Q: What does B2GP-PLYP-D3(BJ)//ωB97X-D3(BJ) give for the gas-phase ion-pair formation e⁻ + Ir(acac)(C4H6) → Ir(C4H6)⁺ + acac⁻ + e⁻ (acac: acetylacetonato, ligand: butadiene) (remark: not checked against measurements)?
A: The thermochemical reaction threshold ΔE(0 K) is 8.78 eV.

Task: estimate the transition-state theory on r2SCAN-D4//PBE0-D3(BJ) result for the gas-phase reaction Hf(NMe2)3(NEtMe) → Hf(NHMe)(NMe2)3 + C2H4 (remark: not checked against measurements).
Answer: log10 of the high-pressure-limit unimolecular rate constant k∞ in s⁻¹ at 200 °C -16.5, log10 of the high-pressure-limit unimolecular rate constant k∞ in s⁻¹ at 300 °C -11.3 and log10 of the high-pressure-limit unimolecular rate constant k∞ in s⁻¹ at 400 °C -7.6

Task: estimate the r2SCAN with semicore states result for an O atom (bonded to 3 Ga at 1.84 to 1.96 Å) (the lower in coupling of 2 such) in amorphous Ga-Zn-O with Ga:Zn = 5:1 (defect-free, quenched sample 2) (remark: such values missed their lab check; a learned potential made the glass).
Answer: ¹⁷O quadrupolar coupling constant C_Q 4.69 MHz

Q: What does rev-vdW-DF2 on r2SCAN+rVV10 geometries give for one Ar atom in amorphous-phase TiO2 (at one cell's bottleneck, centred 1.37 Å from the nearest atom of the undisturbed glass, closest contact Ar to O 2.49 Å) (remark: not checked against measurements; a learned potential made the glass; bonds of the glass change; what the saddle joins is unconfirmed; the barrier is only a lower bound for its path; a lower path may be missing; the top is approximate, as no saddle converged)?
A: The permeation activation energy EP (maximum along the most favorable pathway through the glass, measured from the free gas) is 4.09 eV and the diffusion barrier (highest point on the lowest-barrier path through the glass, relative to the lowest-energy site) is 2.80 eV.

Q: What does RPBE give for oxygen at the Σ5 (001) twist grain boundary in face-centered cubic rhodium (one solute atom per 0.72 nm²) (remark: the same calculation in r2SCAN missed its lab check)?
A: The impurity segregation energy at the preferred site with respect to an interstitial position in bulk Rh (negative = exothermic) is -1.03 eV.

Task: estimate the r2SCAN ΔSCF result for a Zn atom (neighbours O at 1.97, 2.01, 2.03 and 2.10 Å; H at 1.83 Å; nearest metal Zn at 2.85 Å; 1.83 Å from the defect) at interstitial H (charge -1; as H on metal; nearest metals Zn at 1.8 Å, In at 1.9 Å, Zn at 2.4 Å, In at 3.3 Å and Zn at 3.4 Å) in amorphous 2:1:2 indium-gallium-zinc oxide (remark: not checked against measurements; a learned potential made the glass; usually not the lowest form at this charge; without the cell's charged background, about 0.2 eV higher per unit of positive charge).
Answer: Zn 2p binding energy relative to the average for zinc in the defect-free film -0.69 eV

Q: What does r²SCAN give for an In atom (bonded to 5 O; to 6 O without the defect; 2.45 Å from the defect) at an O vacancy (charge +2; the missing O was bonded to 3 In and 1 Zn; nearest metals In at 2.4 Å, In at 2.5 Å, Zn at 2.7 Å, In at 2.9 Å and Zn at 3.1 Å) in amorphous In-Ga-Zn oxide (In:Ga:Zn = 5:1:6) (remark: such values missed their lab check, which had only other elements; a learned potential made the glass)?
A: The ¹¹⁵In quadrupolar coupling constant C_Q is 272 MHz and the EFG asymmetry parameter η is 0.76.

Task: estimate the r2SCAN-D4/SMD//B3LYP-D4 result for the H3O⁺-promoted hydrolysis of the Si–N bond of the Si3N4 model cluster Si(NHSiH3)(NH2)2-NHSiH3 in water (3 further explicit waters, etchant at 1 mol/L, associative path) (remark: this method missed its lab check; the change with temperature is unreliable; probably overstates the barrier, as another protonated group would leave first; ωB97M-V's Si-N barriers are far below those from measured etch rates).
Answer: base-10 logarithm of the per-bond Eyring rate in s⁻¹ at 80 °C and an etchant concentration of 1 mol L⁻¹ 4.2 and base-10 logarithm of the per-bond Eyring rate in s⁻¹ at 160 °C and an etchant concentration of 1 mol L⁻¹ 5.5

Q: What does r2SCAN on HSE06 geometries give for a C dopant on a Si site complexed with a P dopant on a Si site in α-quartz SiO2 (P3_221) (charge 0, spin 1/2, about C1 symmetry, nucleus: O with 2 Si at 1.60 Å, 2.89 Å from the atom with the most spin) (remark: this charge is never the stable one; in a test radical the isotropic part was over 25% off the all-electron value)?
A: The ¹⁷O hyperfine coupling (Axx + Ayy + Azz)/3 is -23.7 MHz and the ¹⁷O dipolar hyperfine coupling T (A∥ = a_iso + 2T) is -3.01 MHz.

Task: estimate the r2SCAN+rVV10 result for wurtzite AlN with 4.17% Sr and 4.17% Zr on the cation sublattice (stress-free, one quasi-random Al44Sr2Zr2N48 cell).
Answer: cell volume divided by the number of cation sites 21.76 Å^3, c/a 1.589 and ⟨u⟩ 0.3842

Task: estimate the RPBE result for Ru4 cluster on Cu(100) (lowest form found, unreacted with the surface) (remark: the same calculation in r2SCAN+rVV10 missed its lab check).
Answer: energy gain per atom on clustering of isolated adatoms (positive if clustering is favourable) 1.29 eV, energy cost of splitting off one atom as an isolated adatom 2.57 eV, formation energy per atom relative to the bulk metal 1.51 eV, binding energy per atom relative to free atoms (positive = bound) 4.47 eV and fragmentation energy, N → 2 + 2 atoms, both fragments adsorbed 2.38 eV

Task: estimate the ωB97M-V//r2SCAN+rVV10 result for HfCl4 adsorbed on a full inhibitor layer of (dimethylamino)trimethylsilane (bound by SiMe3(NMe2) → SiC3H9* + C2H6N*; 0.8 per nm²) on bare noncrystalline HfO2 (1.19 nm² cell) (remark: not checked against measurements; one patch of a glass that a learned potential made).
Answer: molecular adsorption energy (negative if bound) -3.45 eV

Task: estimate the scalar-relativistic PBE0 result for an isolated system of one neutral argon atom and one neutral titanium atom (lowest electronic state found, spin-unrestricted) (remark: unlike r2SCAN's).
Answer: net number of unpaired electrons at 1.1 Å 4, net number of unpaired electrons at 1.8 Å 2 and net number of unpaired electrons at 2 Å 2

Q: What does HISS give for substitutional F at the O site in a-InGaZnO with In:Ga:Zn = 1:3:2 (at an O site originally bonded to Ga at 1.86 Å, Ga at 1.89 Å, In at 2.19 Å) (remark: a learned potential made the glass; not checked against measurements; one site in one model)?
A: The ΔE_rxn of O vacancy filling (½F2 reference, charge 0 → +1, EF = EC, negative when favored) is -4.21 eV and the ΔE_rxn of O vacancy filling (½F2 reference, charge +2 → +1, EF = EC, negative when favored) is -5.97 eV.

Task: estimate the rev-vdW-DF2 result for the reaction Ti(N(CH3)2)2(NH2)* → Ti(N(CH3)2)2* + NH2* on N/Ti-terminated TiN(100) (remark: this method missed its lab check).
Answer: Ea from the adsorbed reactant 1.40 eV

Q: What does r2SCAN+rVV10 give for antipolar orthorhombic (Pbca) Hf0.5Zr0.5O2 with Lu on 6.25% of the cation sites and Ta on 6.25% of the cation sites (stress-free, one quasi-random Hf14Zr14Lu2Ta2O64 cell)?
A: The Q_Bader(Lu), mean is 2.22 e, the Q_Bader(Hf), mean is 2.73 e, the Q_Bader(Zr), mean is 2.69 e, the Q_Bader(Ta), mean is 3.04 e and the Q_Bader(O), mean is -1.35 e.

Q: What does r²SCAN give for a Ga atom (neighbours O at 1.86, 1.95, 2.04 and 2.20 Å; nearest metal In at 2.90 Å; 1.87 Å from the defect) with the most spin in its sphere at an O vacancy holding one H (charge 0; as H on metal; the missing O was bonded to 2 In and 1 Ga; nearest metals In at 1.8 Å, Ga at 1.9 Å, In at 2.4 Å, Ga at 3.2 Å and Ga at 3.3 Å) in amorphous In-Ga-O with In:Ga = 1:2 (remark: not checked against measurements; a learned potential made the glass; it may ionize in a larger cell; this method's Ga and In couplings were 30 to 70% too small in two measured radicals; the isotropic part lacks core polarization; this form is never the stable one in HSE06)?
A: The a_iso for ⁶⁹Ga is 2587 MHz, the ⁶⁹Ga hyperfine tensor principal component with the smallest absolute value is 2534 MHz, the ⁶⁹Ga hyperfine tensor eigenvalue of second-largest magnitude is 2535 MHz and the largest-magnitude ⁶⁹Ga A-tensor principal component is 2692 MHz.

Task: estimate the ωB97X-D3(BJ) result for gaseous Sb4 (name: tetraantimony).
Answer: Sb–Sb bond length 2.733 Å

Q: What does RPBE on r2SCAN geometries give for dissolved Mo in tetragonal Ti2N (P4_2/mnm) (rich limits set by the pure elements or spontaneous vacancies, ignoring other compounds) (remark: the same calculation in r2SCAN missed its lab check)?
A: The Ti-rich equilibrium activation enthalpy of diffusion via V_Ti, with its most stable site as the zero of energy is 6.31 eV and the Q (V_Ti mechanism, equilibrium, N-rich, from the most stable site) is 4.53 eV.

Task: estimate the r2SCAN ΔSCF on r2SCAN+rVV10 geometries result for a surface Al atom (bonded to 6 Ni and 2 Al, and to F of the adsorbate; 0.2 Å above the adsorbate-free surface's top heavy atom) beside reacted CF3 (split into CF2 (on Ni) and F (on Al)) on clean (110)-oriented NiAl surface (coverage 1.08 per nm²) (remark: its lab check passed, but had no case like this; its calibration, in a metal, may not carry over; other products may be lower).
Answer: Al 2p3/2 BE (vs. EF, one-point calibration to experiment) 72.79 eV

Task: estimate the harmonic transition-state theory on RPBE//rev-vdW-DF2 result for the reaction Zn(iPr-amd)* → Zn* + iPr-amd* on Co(0001) (iPr-amd: N,N'-diisopropylacetamidinate).
Answer: log₁₀ of the forward rate constant kf (s⁻¹) at 200 °C 3.2, log₁₀ of the forward rate constant kf (s⁻¹) at 300 °C 4.7, log₁₀ of the forward rate constant kf (s⁻¹) at 400 °C 5.8 and log10 of the backward rate constant in site⁻¹ s⁻¹ at 300 °C and unit coverages 3.8

Task: estimate the r²SCAN result for polar orthorhombic (Pca21) ZrO2 with Gd on 3.12% of the cation sites, Ga on 3.12% of the cation sites and compensating vacancies on 1.56% of the O sites (stress-free, one quasi-random Zr30GdGaO63 cell, uniform polarization reversal through the tetragonal structure) (remark: the same calculation in r2SCAN+rVV10 missed its lab check; real films switch at far lower fields).
Answer: intrinsic coercive field from the maximum slope of the switching path, forward 5.4 MV/cm and intrinsic coercive field for backward switching, from the steepest slope of the energy path 4.1 MV/cm

Q: What does DD-RSH-CAM give for a N dopant on a Ge site in tetragonal GeSi3 (P-4m2) (an ordered alloy) (remark: this method missed its lab check)?
A: The maximum stable charge state is 1 e and the lowest charge state that is stable is -1 e.

Q: What does HSE06 + Boltzmann transport with a constant relaxation time give for Zr2InC MAX phase (r2SCAN structure) (remark: the same calculation in r2SCAN missed its lab check on Hall coefficients for a constant mean free path; the mean Hall coefficient's sign depends on the scattering that is assumed; so anisotropic that a polycrystal's value can lie far from the mean)?
A: The normal Hall coefficient at 295 K (low field along a, negative for n-type conduction) is -4.49 ×10⁻¹⁰ m³/C, the low-field ordinary RH (295 K, H ∥ c) is 2.44 ×10⁻¹⁰ m³/C and the 295 K ordinary Hall coeff. (low field, avg. over directions, − for electrons, + for holes) is -2.18 ×10⁻¹⁰ m³/C.